formula & symmetry & case & method & remark & result \\
\hline
Nb6IrAl & Pm-3, #200 & - & DFT (PBEsol) & - & minimum optical phonon frequency ω_min at the Γ point (imaginary modes negative) 123.8 cm-1; electron-phonon coupling strength λ 0.677; electronic mean free path at T = 300 K 2.482 nm \\
MoMnFeAl & P4mm, #99 & (100)-plane biaxial strain: +3.6% & DFT (r2SCAN) & - & minimum optical phonon frequency ω_min at the Γ point (imaginary modes negative) 117.2 cm-1 \\
ordered Al0.25In0.75N & P-43m, #215 & in the ScIn3N4 lattice & hybrid DFT (HSE06) & - & minimum optical phonon frequency ω_min at the Γ point (imaginary modes negative) 126.6 cm-1 \\
Cs2PbBrI3 & Immm & - & SevenNet-l3i5+D3(BJ) (machine-learned potential) & - & minimum optical phonon frequency ω_min at the Γ point (imaginary modes negative) 10.71 cm-1 \\
Mg2CaBN3 & P63/mmc, #194 & - & SOGGA & - & minimum optical phonon frequency ω_min at the Γ point (imaginary modes negative) 44.06 cm-1 \\
corundum-type In2S3 & - & - & hybrid DFT (HSE06) & - & minimum optical phonon frequency ω_min at the Γ point (imaginary modes negative) 64.06 cm-1 \\
FrRb2Ag3As2 & R-3m & on the lattice of FrRb2Ag3P2 & DFT (r2SCAN) & - & minimum optical phonon frequency ω_min at the Γ point (imaginary modes negative) 47.01 cm-1; average electronic part of the relative permittivity 6.891; directionally averaged long-wavelength refractive index 2.625 \\
cassiterite (SnO2) & - & under an applied pressure of 15 GPa & DFT (PBEsol) & - & minimum optical phonon frequency ω_min at the Γ point (imaginary modes negative) -54.40 cm-1 \\
InAl5AsSb5 & P3m1 & at 3 GPa & PET-OMat-S+D3(BJ) (machine-learned potential) & - & minimum optical phonon frequency ω_min at the Γ point (imaginary modes negative) 27.57 cm-1 \\
Cu2ZnSiS4 & Pc & +0.75% biaxial strain in the (001) plane & DFT (PBEsol) & - & minimum optical phonon frequency ω_min at the Γ point (imaginary modes negative) 68.90 cm-1; average electronic part of the relative permittivity 7.777; directionally averaged long-wavelength refractive index 2.789 \\
NbSnPt2Se8 & P2/m & - & r2SCAN+rVV10 & - & minimum optical phonon frequency ω_min at the Γ point (imaginary modes negative) -92.92 cm-1 \\
Ag5Cu3 & P4/mmm, #123 & uniaxially strained by +0.75% along [110] & PET-OMat-S (machine-learned potential) & - & minimum optical phonon frequency ω_min at the Γ point (imaginary modes negative) 46.54 cm-1 \\
LaCuSnS3 & P21/m, #11 & - & SevenNet-l3i5 (machine-learned potential) & doubtful: it relaxed to a cell whose proportions differ from the given one's by over 8% & minimum optical phonon frequency ω_min at the Γ point (imaginary modes negative) 37.08 cm-1 \\
ordered AlAs0.8Sb0.2 & I-4m2, #119 & - & PET-OMat-S (machine-learned potential) & - & minimum optical phonon frequency ω_min at the Γ point (imaginary modes negative) 59.49 cm-1; isotropic average of the lattice thermal conductivity tensor at 300 K 34.16 W m-1 K-1; lattice thermal conductivity perpendicular to the c axis at 300 K 40.77 W m-1 K-1; average lattice thermal conductivity of the isotopically pure crystal at 300 K 34.41 W m-1 K-1 \\
Mo2Al2C & P63/mmc, #194 & - & DFT (PBEsol) & - & minimum optical phonon frequency ω_min at the Γ point (imaginary modes negative) 24.93 cm-1; phonon-limited in-plane resistivity ρab at 300 K 16.91 μΩ cm; phonon-limited electrical resistivity ρc at 300 K 242.0 μΩ cm; electron-phonon coupling strength λ 0.316; electronic mean free path at T = 300 K 7.267 nm \\
YSc2In3Te6 & C2/m & - & SevenNet-0 (machine-learned potential) & - & minimum optical phonon frequency ω_min at the Γ point (imaginary modes negative) 29.40 cm-1 \\
Ag2TeI4 & I4/m & +1.6% biaxial strain in the (100) plane, other dimensions held & DFT (PBEsol) & - & minimum optical phonon frequency ω_min at the Γ point (imaginary modes negative) 33.10 cm-1 \\
Rb2Li2GeO4 & C2/m, #12 & in the Rb2Li2PbO4 lattice & DFT (PBEsol) & - & minimum optical phonon frequency ω_min at the Γ point (imaginary modes negative) -222.4 cm-1; average electronic part of the relative permittivity 3.718; directionally averaged long-wavelength refractive index 1.928 \\
GaSeBr & P21/m, #11 & - & rVV10 & - & minimum optical phonon frequency ω_min at the Γ point (imaginary modes negative) 44.79 cm-1 \\
InGa6As5Sb2 & Imm2, #44 & (001)-plane biaxial strain: +1% & DFT (r2SCAN) & - & minimum optical phonon frequency ω_min at the Γ point (imaginary modes negative) 36.08 cm-1 \\
Sc2Se3 & Pnma, #62 & - & DFT (PBEsol) & - & minimum optical phonon frequency ω_min at the Γ point (imaginary modes negative) 60.03 cm-1 \\
V2MoCr & Fm-3m, #225 & uniaxial [110] strain of +1.5%, laterally clamped & DFT (PBEsol) & - & minimum optical phonon frequency ω_min at the Γ point (imaginary modes negative) 234.7 cm-1 \\
KTlO2 & P63/mmc, #194 & in the KInO2 lattice & r2SCAN+D3(BJ)-ATM & - & minimum optical phonon frequency ω_min at the Γ point (imaginary modes negative) 48.05 cm-1; average electronic part of the relative permittivity 4.330; directionally averaged long-wavelength refractive index 2.081 \\
Y4Au3Li & P4/mmm, #123 & (001)-plane biaxial strain: -1.2% & DFT (r2SCAN) & - & minimum optical phonon frequency ω_min at the Γ point (imaginary modes negative) 38.56 cm-1 \\
hexagonal diamond Si & P63/mmc, #194 & sheared by +1.5% between the [1-100] and [0001] axes & hybrid DFT (HSE06) & - & minimum optical phonon frequency ω_min at the Γ point (imaginary modes negative) 108.0 cm-1 \\
Zr6PtSb2 & P-62m, #189 & - & DFT (r2SCAN) & - & minimum optical phonon frequency ω_min at the Γ point (imaginary modes negative) 96.04 cm-1 \\
Pd2AuSn2 & P-3m1, #164 & - & WC & - & minimum optical phonon frequency ω_min at the Γ point (imaginary modes negative) 68.42 cm-1 \\
SnTiSe2Te2 & P2/m & - & rVV10 & - & minimum optical phonon frequency ω_min at the Γ point (imaginary modes negative) 39.80 cm-1 \\
HfSn2Se6 & R-3, #148 & uniaxially strained by +2.4% along [11-20] & rVV10 & - & minimum optical phonon frequency ω_min at the Γ point (imaginary modes negative) 21.14 cm-1 \\
Ga3Al2As3P2 & Cm, #8 & sheared by +0.75% between the [001] and [010] axes & DFT (PBEsol) & - & minimum optical phonon frequency ω_min at the Γ point (imaginary modes negative) 68.55 cm-1 \\
SrAl2S4 & I422, #97 & - & PET-MAD-S 1.6 (machine-learned potential) & - & minimum optical phonon frequency ω_min at the Γ point (imaginary modes negative) 72.68 cm-1; isotropic average of the lattice thermal conductivity tensor at 300 K 3.928 W m-1 K-1; lattice thermal conductivity perpendicular to the c axis at 300 K 1.808 W m-1 K-1; κL along the c axis at 300 K 8.167 W m-1 K-1; average lattice thermal conductivity of the isotopically pure crystal at 300 K 3.958 W m-1 K-1 \\
W2VSi2Ge & Cmmm & - & DFT (PBEsol) & - & minimum optical phonon frequency ω_min at the Γ point (imaginary modes negative) -121.5 cm-1 \\